Simulation summary

Task: estimate the PET-OMAD-S (machine-learned potential) result for ordered Ta<sub>2</sub>Mo<sub>0.5</sub>W<sub>2.5</sub> (space group P4/mmm, no. 123).
Answer: bulk modulus B 242 GPa

Q: What does GGA-PBEsol give for Ti<sub>3</sub>Y (space group Cmcm, no. 63)?
A: The bulk modulus B is 86 GPa.